Simulation summary

## 4H-SiC (space group P6₃mc) with 1.56% of the C atoms replaced by Ge (7.6×10²⁰ cm⁻³), periodically repeated neutral dopants, k site coordinated by 4 Si, r2SCAN lattice constants of the pristine host, site symmetry 3m, no SOC
TASK on r2SCAN geometries results
remark: not checked against measurements; another form is close in energy, and other methods may prefer it; the valence band edge is ill-defined
shift caused by doping in the lowest of the levels split from the top of the valence band: -0.178 eV
spectral weight of the lowest VBM-derived level: 62 %
change in energy with doping of the next-to-lowest level arising from valence band edge splitting: 0.455 eV
share of the valence-band-edge spectral weight in the second-lowest split level: 35 %

## Si (Fd-3m) with N on 3.12% of the Si sites (1.5×10²¹ cm⁻³), periodic array of neutral dopants, at the undoped r2SCAN lattice, site symmetry 3m, no spin-orbit coupling
HSE06 on r2SCAN geometries results
remark: not checked against measurements; another form is close in energy, and other methods may prefer it
doping-induced shift of the lowest level of the split valence band edge (majority spin): -0.129 eV
majority-spin spectral weight of the lowest VBM sublevel: 56 %
doping-induced shift of the second-lowest level of the split valence band edge (majority spin): 0.185 eV
majority-spin spectral weight carried by the second-lowest level arising from the splitting of the valence band maximum (VBM): 25 %

## cubic SiC (3C, F-43m) with 3.7% of the silicon atoms replaced by gallium (1.8×10²¹ cm⁻³), neutral dopants arranged periodically, fixed undoped r2SCAN cell, without spin-orbit interaction
HSE06 on r2SCAN geometries results
remark: not checked against measurements
ΔE on doping, lowest split VBM level (minority spin): -0.390 eV
spectral weight of the lowest VBM-derived level (minority spin): 25 %
energy of the second-lowest minority-spin VBM-derived level relative to the undoped VBM: 0.312 eV
minority-spin spectral weight of the second-lowest level of the split valence band edge: 73 %

## Si3Ge (P-4m2) with In on 6.25% of the Ge sites (7.5×10²⁰ cm⁻³), ordered alloy, periodic array of neutral dopants, at the undoped r2SCAN lattice, no spin-orbit coupling
HSE06 on r2SCAN geometries results
remark: not checked against measurements
shift caused by doping in the lowest of the levels split from the top of the valence band: -0.854 eV
spectral weight of the lowest VBM-derived level: 8 %
change in energy with doping of the next-to-lowest level arising from valence band edge splitting: 0.201 eV
share of the valence-band-edge spectral weight in the second-lowest split level: 90 %

## bulk ZnO (P63mc) in which hydrogen occupies 6.25% of the oxygen positions (impurity density 2.6×10²¹ cm⁻³), neutral dopants in a periodic supercell, lattice constants fixed at the undoped r2SCAN values, 3m site symmetry, without SOC
r2SCAN results
remark: not checked against measurements; another form is close in energy, and other methods may prefer it
shift caused by doping in the lowest of the levels split from the top of the valence band: -0.563 eV
spectral weight of the lowest VBM-derived level: 8 %
change in energy with doping of the next-to-lowest level arising from valence band edge splitting: -0.048 eV
share of the valence-band-edge spectral weight in the second-lowest split level: 77 %

## ZnO (P63mc) with Hf on 6.25% of the Zn sites (2.6×10²¹ cm⁻³), periodic array of neutral dopants, at the undoped r2SCAN lattice, no spin-orbit coupling
TASK on r2SCAN geometries results
remark: not checked against measurements
shift caused by doping in the lowest of the levels split from the top of the valence band: -0.638 eV
spectral weight of the lowest VBM-derived level: 10 %
change in energy with doping of the next-to-lowest level arising from valence band edge splitting: 0.059 eV
share of the valence-band-edge spectral weight in the second-lowest split level: 67 %

## β-phase Ga₂O₃ (C2/m) at a doping level of 3.2×10²¹ cm⁻³ (B substituting for 8.33% of the Ga atoms), periodic neutral impurity centers, 4 O in the first coordination shell, pristine r2SCAN lattice vectors, non-SOC calculation
HSE06 on r2SCAN geometries results
remark: not checked against measurements
shift caused by doping in the lowest of the levels split from the top of the valence band: -0.080 eV
spectral weight of the lowest VBM-derived level: 9 %
change in energy with doping of the next-to-lowest level arising from valence band edge splitting: -0.024 eV
share of the valence-band-edge spectral weight in the second-lowest split level: 76 %

## 4H-SiC (space group P6₃mc) with 1.56% of the C atoms replaced by Sn (7.6×10²⁰ cm⁻³), ordered array of neutral impurities on hexagonal (h) sites, 4 nearest-neighbor Si, pure host's r2SCAN lattice, local symmetry 3m, spin-orbit coupling neglected
r2SCAN results
remark: not checked against measurements; another form is close in energy, and other methods may prefer it
shift caused by doping in the lowest of the levels split from the top of the valence band: -0.142 eV
spectral weight of the lowest VBM-derived level: 80 %
change in energy with doping of the next-to-lowest level arising from valence band edge splitting: 0.960 eV
share of the valence-band-edge spectral weight in the second-lowest split level: 16 %

## ZnO (P63mc) with Al on 6.25% of the Zn sites (2.6×10²¹ cm⁻³), periodic array of neutral dopants, at the undoped r2SCAN lattice, no spin-orbit coupling
HSE06 on r2SCAN geometries results
remark: not checked against measurements
shift caused by doping in the lowest of the levels split from the top of the valence band: -0.621 eV
spectral weight of the lowest VBM-derived level: 9 %
change in energy with doping of the next-to-lowest level arising from valence band edge splitting: -0.049 eV
share of the valence-band-edge spectral weight in the second-lowest split level: 75 %

## cubic SiC (3C, F-43m) with 3.7% of the carbon atoms replaced by tin (1.8×10²¹ cm⁻³), neutral dopants arranged periodically, fixed undoped r2SCAN cell, without spin-orbit interaction
HSE06 on r2SCAN geometries results
remark: not checked against measurements; the valence band edge is ill-defined
shift caused by doping in the lowest of the levels split from the top of the valence band: -0.294 eV
spectral weight of the lowest VBM-derived level: 74 %
change in energy with doping of the next-to-lowest level arising from valence band edge splitting: 1.535 eV
share of the valence-band-edge spectral weight in the second-lowest split level: 19 %

## SiGe (F-43m) with In on 3.12% of the Ge sites (7.3×10²⁰ cm⁻³), ordered alloy, periodic array of neutral dopants, at the undoped r2SCAN lattice, no spin-orbit coupling
HSE06 on r2SCAN geometries results
remark: not checked against measurements
shift caused by doping in the lowest of the levels split from the top of the valence band: -0.841 eV
spectral weight of the lowest VBM-derived level: 8 %
change in energy with doping of the next-to-lowest level arising from valence band edge splitting: 0.178 eV
share of the valence-band-edge spectral weight in the second-lowest split level: 91 %

## heavily Sn-doped 4H-SiC (P6_3mc) with 2.78% substitution on the C sublattice (1.3×10²¹ cm⁻³), ordered array of neutral impurities on hexagonal (h) sites, 4 nearest-neighbor Si, pure host's r2SCAN lattice, local symmetry 3m, spin-orbit coupling neglected
TASK on r2SCAN geometries results
remark: not checked against measurements; another form is close in energy, and other methods may prefer it; the valence band edge is ill-defined
shift caused by doping in the lowest of the levels split from the top of the valence band: -0.218 eV
spectral weight of the lowest VBM-derived level: 76 %
change in energy with doping of the next-to-lowest level arising from valence band edge splitting: 1.466 eV
share of the valence-band-edge spectral weight in the second-lowest split level: 17 %